Simulation summary

We ran r²SCAN on HSE06 geometries on a complex of a C vacancy and Si-site P in β-carborundum (3C polytype, charge 0, spin 1/2, about Cs symmetry, nucleus: C with 4 Si at 1.87 to 1.88 Å, 1.87 Å from the atom with the most spin) and found that its spin density integrated over the atom's Voronoi cell is 0.039 electrons.
When acetylacetone (enol) adsorbed on fluorinated rutile GeO2(110), with 5.6 terminal F and 5.6 bridging F per nm² (non-dissociative adsorption, θ = 0.93 nm⁻²) is calculated with r²SCAN+rVV10 (remark: not checked against measurements; the gap nearly closes, so it's sensitive to the cell and method; depends on the slab's thickness), the electronic adsorption energy ΔE_ads, exothermic negative is -0.61 eV.
When an O atom (bonded to 4 In; 3.86 Å from the defect) at an O vacancy (charge +2; the missing O was bonded to 4 In; nearest metals In at 2.2 Å, In at 2.4 Å, In at 2.7 Å, In at 2.7 Å and In at 3.3 Å) in amorphous In-Ga oxide (In:Ga = 3:1) is calculated with HSE06 on r²SCAN geometries (remark: such values missed their lab check; a learned potential made the glass; includes a lasting rearrangement of the glass), the ¹⁷O quadrupolar coupling constant C_Q is 3.10 MHz.
We ran DFT-r2SCAN on phosphorus in place of an tantalum atom in amorphous Ir45Ta55 (arithmetic mean over sites) (remark: not checked against measurements; a learned potential made the glass; only 2 sites gave a value) and found that its E_sub with μ_P and μ_Ta set to the bulk elements is -0.50 eV.
When SiH3SiH2SiH2 adsorbed on silicon-terminated IrSi(011) (lattice axes b < a < c) with a precoverage of 8.9 Cl per nm² (slab area 1.57 × 10⁻¹⁴ cm² per cell) is calculated with rev-vdW-DF2 (remark: this method missed its lab check on clean surfaces; an adsorbate has partly split; an adsorbed state may be short-lived), the coverage-induced change in adsorption energy from the clean surface (positive if weaker) is 1.20 eV.
When an O vacancy near the interface between monoclinic HfO2(001) and amorphous SiO2, HfO2 on top (m-HfO2, 0.8 Å from interface 2, 2×Hf coordination) is calculated with DFT-HSE06 (remark: one site in one model; a lower state of another sort isn't counted; this method missed its lab check), the effective correlation energy U for defect charge q = +1 is 0.55 eV.
We ran ωB97M-V//ωB97X-D3(BJ) on gaseous PH(hmds) (name: (bis(trimethylsilyl)amido)hydridophosphorus) (remark: not checked against measurements) and found that its EA_ad is 1.17 eV.
When an O atom (bonded to 1 In and 2 Zn; 2.85 Å from the defect) at interstitial H (charge -1; as H on metal; nearest metals Zn at 1.6 Å, In at 1.8 Å, Zn at 2.3 Å, Zn at 3.3 Å and In at 3.4 Å) in amorphous indium-zinc oxide (1:2 In:Zn) is calculated with HSE06 on r²SCAN geometries (remark: such values missed their lab check; a learned potential made the glass; usually not the lowest form at this charge), the ¹⁷O quadrupolar coupling constant C_Q is 3.88 MHz.
When the aqueous hydrolysis of the Si-N bond of Si(OSiH3)3-NHSiH3 (SiON cluster model) assisted by NH3 (3 added explicit waters, c(etchant) = 1 mol/L, along the associative path) is calculated with ωB97M-V/SMD//B3LYP-D4 (remark: this method missed its lab check; ωB97M-V's Si-N barriers are far below those from measured etch rates), the in vacuo electronic energy contribution to the free energy of activation at 25 °C is -29.3 kJ mol⁻¹, the continuum solvation component of the Gibbs free energy barrier at 25 °C is 13.4 kJ mol⁻¹, the ZPE correction to the activation free energy at 25 °C is 10.1 kJ mol⁻¹, the thermal enthalpy term in the activation free energy at 25 °C is -6.9 kJ mol⁻¹ and the entropic component of the activation free energy (−TΔS, 25 °C) is 73.8 kJ mol⁻¹.
When HfCp(NMe2)3 adsorbed on bare monoclinic HfO2(001) (non-dissociative adsorption, θ = 0.95 nm⁻²) is calculated with RPBE-D3//r²SCAN+rVV10 (remark: not checked against measurements; partly dissociated, with a bond stretched by over 18%; the surface is metastable, as it has a lower form; a bond of the surface opens), the electronic adsorption energy ΔE_ads, exothermic negative is -3.06 eV.
When a C atom (in CH3Zn; bonded to 3 H and Zn) of reacted ZnMe2 (split into CH3Zn (on Co) and CH3 (on Co)) on bare Co(0001) (coverage 1.19 per nm²) is calculated with r²SCAN ΔSCF on r²SCAN+rVV10 geometries (remark: its lab check passed, but had no case like this; other products may be lower; the hole is probably overscreened in this small cell; a charge-transfer final state, so the main line may lie higher), the C 1s BE (vs. EF, one-point calibration to experiment) is 283.08 eV.
When tantalum at the Σ27 (115)[1-10] symmetric tilt boundary in face-centered cubic copper (solute concentration at the boundary of 1 atom/1.00 nm²) is calculated with DFT-r2SCAN (remark: only its sign was checked against measurements), the free-surface minus interface segregation energy per solute atom (Rice-Wang, negative = embrittling), with the most stable site on either fracture surface is 0.33 eV and the change in ideal work of separation per area, solute in its most stable free-surface site on either side is 0.05 J/m².
We ran DD-PBE0 on HSE06 geometries on an interstitial Ta atom in sapphire (aluminium oxide) (charge +2, spin 1/2, about Ci symmetry, nucleus: Al with 6 O at 1.80 to 2.01 Å, 2.9 Å from the atom with the most spin, mean of 2 alike) (remark: this charge is never the stable one) and found that its spin density integrated over the atom's Voronoi cell is 0.005 electrons.
When cubic SrTiO3 (Pm-3m) with F on 2.08% of the O sites (1.0×10²¹ cm⁻³) (periodic array of neutral dopants, at the undoped r2SCAN lattice, no spin-orbit coupling) is calculated with DFT-r2SCAN (remark: the same calculation in HSE06 missed its lab check; forms that distort the whole host were lower), the EF relative to the VB edge is 2.566 eV, the m*e,opt is 0.757 m_e and the unscreened plasma frequency is 1.38 eV.
We ran RPBE on Ti impurity at the Σ19 (331)/[1-10] symmetric tilt boundary of fcc Al (1.15 at/nm² of solute) (remark: the same calculation in r2SCAN missed its lab check) and found that its impurity segregation energy at its preferred segregation site, relative to its preferred site in bulk aluminum (negative if bound) is -0.05 eV.
We ran HSE06-D3(BJ)//r²SCAN+rVV10 on the reaction Cu* + H(Me2amd)(g) → Cu vacancy holding 1 H + Cu(Me2amd)(g) (Me2amd = N,N'-dimethylacetamidinate) at a top Cu atom (originally bonded to 1 O) on clean Cu2O(111) surface (periodic surface cell, 1.24 nm² in area) (remark: r2SCAN+rVV10 missed its lab check on which materials etch; its electronic state is in doubt) and found that its overall reaction energy, normalized per atom removed is 3.30 eV.